crystal & space group & method & energy of formation [eV per atom] \\
\hline
Ag2B4O7 & P-1 & r²SCAN & -2.0 \\
KLiRhF5 & C2/c & r²SCAN & -2.5 \\
tetragonal ordered FeGe0.5Si0.5 & P4/mmm & r²SCAN & 0.1 \\
Sr6Zn5 & Immm & r²SCAN & -0.1 \\